Simulation summary

Cd3Tl2Sb3 in P-1, gallium on the cadmium site (Ga_Cd) (3-fold site), 1 of 12 replaced by TM → calculated E_LUMO − E_HOMO 0.000 eV
CoGaB2O6 in R-3, tin on the gallium site (Sn_Ga), 1 of 4 replaced by DD-r²SCANH → calculated E_LUMO − E_HOMO 1.047 eV
FrLuS2 in P63/mmc, calcium on the lutetium site (Ca_Lu), 1 of 8 replaced by HSE06 → calculated E_LUMO − E_HOMO 0.000 eV
ordered In0.25Ga0.75As0.75Sb0.25 in Amm2, neutral vacancy on the gallium sublattice (V_Ga) (next to 2 As and 2 Sb), periodic cell with 32 atoms by HSE06 → calculated E_LUMO − E_HOMO 0.000 eV
OsTlO3 in R-3, neutral Tl-on-Os antisite, 40-atom cell by HSEsol (remark: doubtful: the cells may be in different spin or electronic states, so their differences needn't come from the stated change) → calculated E_LUMO − E_HOMO 0.321 eV
cinnabar (HgS), phosphorus on the sulfur site (P_S), 1 of 12 replaced by r²SCANh → calculated E_LUMO − E_HOMO 1.147 eV, net μ_spin per cell 1 μB, largest atomic spin magnetic moment 0.323 μB
Y7PbN8 in Fmmm, short dopant–dopant distance by HSE06 → calculated E_LUMO − E_HOMO 0.000 eV
BaAlSiF in P4/nmm by HSE06 → calculated E_LUMO − E_HOMO 0.169 eV
hexagonal-diamond Ge in P63/mmc, Cl substituting for Ge, 1 in 36 by GFN1-xTB (tight binding) → calculated E_LUMO − E_HOMO 0.000 eV
YAP (YAlO3), palladium on the aluminum site (Pd_Al), 12.5% Pd doping by DD-PBE0 → calculated E_LUMO − E_HOMO 3.352 eV, net μ_spin per cell 1 μB, largest atomic spin magnetic moment 0.619 μB
Ta2O5 in Cmmm, tellurium on the tantalum site (Te_Ta), 25% Te doping by AM05 → calculated E_LUMO − E_HOMO 0.000 eV
PbSnSSe in Cm, neutral Se vacancy (site 2 of 2), 36-atom cell by SOGGA11 → calculated E_LUMO − E_HOMO 0.045 eV
α-NbO2, neutral vacancy on the niobium sublattice (V_Nb) (site 2 of 2), periodic cell with 48 atoms by HSE06 → calculated E_LUMO − E_HOMO 0.000 eV
ordered GeSb2S0.5Te3.5 in Cm, neutral antimony antisite on the germanium site (Sb_Ge) (6-fold site), periodic cell with 42 atoms by MS-PBEl → calculated E_LUMO − E_HOMO 0.000 eV
In6NPAs4 in Pm, neutral In vacancy (site 1 of 6), 24-atom cell by PBEsol (remark: doubtful: the moment doesn't fit the electron count, so bands are partly filled on this k-mesh) → calculated E_LUMO − E_HOMO 0.000 eV
ordered In0.625Al0.375As0.5Sb0.5 in R3m by HSE06 → calculated E_LUMO − E_HOMO 0.121 eV
Ba3Ge4 in Cmmm by r2SCAN → calculated E_LUMO − E_HOMO 0.000 eV
Y2CS in R-3m by r2SCAN → calculated E_LUMO − E_HOMO 0.115 eV
ordered W0.5Mo0.5S0.5Te1.5 in Cm, tantalum on the tungsten site (Ta_W), 1 of 4 replaced by MS-PBEl → calculated E_LUMO − E_HOMO 0.000 eV
bandylite (H4CuBO4Cl), neutral chlorine antisite on the copper site (Cl_Cu), periodic cell with 44 atoms by HSE06 (remark: doubtful) → calculated E_LUMO − E_HOMO 1.760 eV, net μ_spin per cell 4 μB
zircon-type HfSiO4, rhenium on the silicon site (Re_Si), 25% Re doping by r²SCANh → calculated E_LUMO − E_HOMO 2.048 eV, net μ_spin per cell 3 μB, largest atomic spin magnetic moment 1.391 μB
Sn2As2Se5 in P-3m1, sulfur on the selenium site (S_Se) (next to 3 As), 1 of 20 replaced by HISS → calculated E_LUMO − E_HOMO 0.431 eV
ordered Ge0.875Si0.125 in Pm, neutral interstitial germanium (Ge_i), periodic cell with 64 atoms by SOGGA (remark: doubtful: the moment doesn't fit the electron count, so bands are partly filled on this k-mesh) → calculated E_LUMO − E_HOMO 0.000 eV
PbSe2 in I4/mcm, Sn substituting for Se, 25% Sn by r2SCAN → calculated E_LUMO − E_HOMO 0.000 eV